[r2SCAN+rVV10] Ta₂Nb₉ [C2/m]: electronic density of states near the Fermi level (within about 0.4 eV) = 1.352 states/eV per atom
[r²SCAN] Cd₃HgZnS₅ [P1], substitutional Ga on the Cd site (Ga_Cd) (site 1 of 3), 1 in 9: lattice parameter a = 4.071 Å, cell parameter along the b axis = 5.762 Å, unit-cell edge length c = 10.88 Å, mean dopant-site bond length (CN = 4) = 2.329 Å, volumetric strain based on volume per atom = -0.319 %
[HSE06] LuScMn3FeC4 [C2]: ΔE_f = 0.33 eV/atom
[HSE06] V(001) surface [Pm-3n], 11.2 Å film: electronic density of states near the Fermi level (within about 0.2 eV) = 0.804 states/eV per atom
[r²SCAN] GdAl, film with its surfaces parallel to the (110) planes, about 8 Å thick, with Ga for the outermost Al: vacuum work function = 3.45 eV
[r2SCAN+rVV10] CoSeBr [C2/m], two-dimensional (2D) nanosheet, 3 layers: theoretical minimum direct band gap = 1.095 eV
[HSE03] CaRuO₃, film with its surfaces parallel to the (001) planes, about 8 Å thick, with S for the outermost O: magnetization M = 0.27 μB per atom
[WC] Nb₃Ga₂C(001) surface [P4₁32], 5.3 Å film (remark: doubtful: it includes the strain energy of another functional's geometry): surface energy per unit area = 2.61 J/m2
[HSE06] VPtSe₄, substitutional P on the Se site (P_Se) (site 3 of 4) in a sheet, 12.5% P: theoretical largest eigenvalue gap in the neighborhood of the Fermi level = 0.788 eV, theoretical HOMO-LUMO energy gap ΔE_HL = 0.788 eV, net spin magnetic moment per cell = 1 Bohr magnetons, maximum spin magnetic moment on a single atom = 0.937 Bohr magnetons
[HSE06] CsBr, (10-10) film, about 13 Å thick, with Rb for the outermost Cs: theoretical minimum direct band gap = 4.984 eV
[r²SCAN] Zn₂Al₇ [P-31m]: electronic density of states near the Fermi level (within about 0.2 eV) = 0.325 states/eV per atom
[r2SCAN+D3(BJ)-ATM] LiCaBi [Pnma]: volume per atom = 25.4 Å3/atom
[r²SCAN] Ga₂AlPAs₂(010) surface [Imm2], 7.9 Å film: mean NN distance = 2.386 Å, distance between the top and bottom atomic planes of the slab = 6.481 Å, minimum distance between any two atoms = 2.331 Å
[LDA] Zr₅Ga₃(101) surface [I4/mcm], 11.9 Å film: electronic density of states near the Fermi level (within about 0.2 eV) = 1.218 states/eV per atom
[r2SCAN+SOC] Au₃Ag₇Sn [P3m1], neutral Au antisite on the Ag site (Au_Ag) (next to 7 Ag, 2 Au and 2 Sn), 33-atom cell: electronic density of states near the Fermi level (within about 0.4 eV) = 0.282 states/eV per atom
[PBEsol] HfPtSi [P2₁/m], neutral native Pt interstitial (Ptᵢ), 36-atom cell, from the pure elements: formation energy E_f = 3.92 eV
[r²SCAN] Hf₅TiC₆ [P-3m1], substitutional vanadium on the Hf site (site 3 of 3), 1 in 20: lattice parameter a = 3.237 Å, unit-cell edge length c = 15.82 Å, mean dopant-site bond length (CN = 6) = 2.227 Å, volumetric strain based on volume per atom = -1.220 %
[PBEsol] Li₂SrAsH [Cmcm]: theoretical largest eigenvalue gap in the neighborhood of the Fermi level = 1.163 eV, theoretical HOMO-LUMO energy gap ΔE_HL = 1.163 eV
[r²SCAN] W₃As₅Br [Cm], far pair: electronic density of states near the Fermi level (within about 0.4 eV) = 0.464 states/eV per atom, pair binding energy (negative = bound) = -0.381 eV
[r²SCAN] Cs₂InCrI₃Cl₃ [Fmm2]: harmonic mean of the directional hole effective masses = 0.195 m₀, maximum spin magnetic moment on a single atom = 2.973 Bohr magnetons
[HISS] Zr₂ZnN(100) surface [Cmcm], 8.1 Å film: electronic density of states near the Fermi level (within about 0.2 eV) = 0.500 states/eV per atom
[LDA] SnGeSeTe(010) surface [Cc], 8.4 Å film (remark: doubtful: it includes the strain energy of another functional's geometry): surface energy per unit area = 0.41 J/m2
[rev-vdW-DF2] Y₅Pd₄In(101) surface [P4/mmm], 6.9 Å film: vacuum work function = 3.99 eV
[r2SCAN+SOC] V16CdIr15 [I4/mmm]: electronic density of states near the Fermi level (within about 0.4 eV) = 0.907 states/eV per atom